Calculated properties

La3SiCl3 (Pm-3m, no. 221) | DFT-PBEsol | resistivity at 300 K: 43.2 μΩ cm
NaGeSbO5 (C2/c, no. 15) | hybrid DFT (HSE06) | calculated least direct gap: 4.14 eV